First-principles data

compound, space group, system, theory, remark, ²⁹Si a_iso [MHz], axial spin-dipolar term b of the ²⁹Si A-tensor (A∥ = a_iso + 2b) [MHz]
4H-silicon carbide, P6₃mc, "complex of a F dopant on a C site and a vanadium dopant on a Si site, 4H polytype, charge -1, spin 3/2, on the hexagonal site of Si and the quasi-cubic site of C, about Cs symmetry, nucleus: Si with 4 C at 1.84 to 1.91 Å, 3.08 Å from the atom with the most spin, mean of 2 alike", HSE06, the isotropic part lacks core polarization, -13.5, -0.39